| Formula | Symmetry | System | Functional | Interatomic distance of the most elongated Ti-B neighbor pair at 17.5% applied shear strain [Å] | Interatomic distance of the most elongated Ti-B neighbor pair at 21% applied shear strain [Å] | Interatomic distance of the most elongated Ti-B neighbor pair at 24.5% applied shear strain [Å] | Interatomic distance of the most elongated Ti-B neighbor pair at 28% applied shear strain [Å] | Interatomic distance of the most elongated Ti-B neighbor pair at 31.5% applied shear strain [Å] | Interatomic distance of the most elongated Ti-B neighbor pair at 35% applied shear strain [Å] |
|---|---|---|---|---|---|---|---|---|---|
| TiB2 | P6/mmm | AlB2-type structure, in shear on (0001) along [2-1-10], other stresses relaxed | DFT-r2SCAN | 2.606 | 2.662 | 2.719 | 2.777 | 2.838 | 2.898 |